With DD-PBE0 on HSE06 geometries, we obtain for antisite gallium on the phosphorus sublattice (Ga_P) in cubic GaP (charge +1, spin 3/2, about Td symmetry, nucleus: P with 4 Ga at 2.36 Å, 6.68 Å from the atom with the most spin, mean of 12 alike) (remark: the ground state is unsure; the isotropic part lacks core polarization) a ³¹P Fermi contact hyperfine constant of -0.39 MHz and an anisotropic part of the ³¹P hyperfine tensor, (A∥ − a_iso)/2 of 0.48 MHz.